DFT results

- α-cristobalite SiO2(101) slab bearing 4.9 single silanols (≡Si-OH) per square nanometer of surface, those unreacted O-H bonds that were held in place (5 per cell) around the step O-Hf(C5H5)(NMe2)2* → O-HfH(C5H5)(NMe2)* + MeN=CH2 (earlier: HfCp(NMe2)3 binds at O-H and loses NMe2 as HNMe2), 1.6 nm² cell: finite-field PBEsol (remark: not checked against measurements; each bond is taken as a local mode) summed IR stretch intensity (before the step, E ⊥ surface) 14 km/mol
- AlN(10-10) surface with each top-layer Al capped by one OH and each top-layer N by one H, those unreacted O-H bonds that were held in place (3 per cell) around the step O-H* + SiMe3(NMe2) → O-SiMe3* + HNMe2, 0.9 nm² cell: finite-field PBEsol (remark: not checked against measurements; the product may have lower forms; each bond is taken as a local mode) summed IR stretch intensity (after the step, E ⊥ surface) 21 km/mol
- H-terminated Si(110) (apart from the reaction site), those unreacted Si-H bonds that were held in place (7 per cell) around the step SiH2Cl2(g) → SiH2Cl* + Cl* (at two bonded surface atoms (bare Si and bare Ge)), 1.3 nm² cell: finite-field PBEsol (remark: not checked against measurements; each bond is taken as a local mode) summed IR stretch intensity (before the step, E ⊥ surface) 48 km/mol